beta-Si3N4 in P6_3/m, no. 176, Rh interstitial (Rh(i)), charge +1, spin 1, about S6 symmetry, nucleus: N with 3 Si at 1.76 Å and 1 Rh at 2.46 Å, 2.46 Å from the atom with the most spin, mean of 6 alike by r2SCAN on HSE06 geometries => CQ(¹⁴N) -1.35 MHz, N↑ − N↓ in the atom's Voronoi cell 0.065 electrons
hexagonal BN, Be-C pair (Be(B)–C(N)), at the measured lattice, charge +1, spin 1/2, about Cs symmetry, nucleus: N with 2 B at 1.46 Å and 1 Be at 1.67 Å, with the most spin, mean of 2 alike by r2SCAN on HSE06 geometries => CQ(¹⁴N) 2.64 MHz, N↑ − N↓ in the atom's Voronoi cell 0.420 electrons
GaN, As-F pair (As(N)–F(i)), charge 0, spin 1/2, about Cs symmetry, nucleus: N with 4 Ga at 1.92 to 1.98 Å, 3.17 Å from the atom with the most spin by r2SCAN on HSE06 geometries (remark: this charge is never the stable one) => CQ(¹⁴N) 0.46 MHz, N↑ − N↓ in the atom's Voronoi cell 0.105 electrons
AlN, substitutional Tc impurity at the Al site (Tc(Al)), charge -1, spin 5/2, about C3v symmetry, nucleus: N with 3 Al at 1.83 to 1.84 Å and 1 Tc at 2.15 Å, 2.15 Å from the atom with the most spin, mean of 3 alike by r2SCAN on HSE06 geometries => CQ(¹⁴N) 0.33 MHz, N↑ − N↓ in the atom's Voronoi cell 0.194 electrons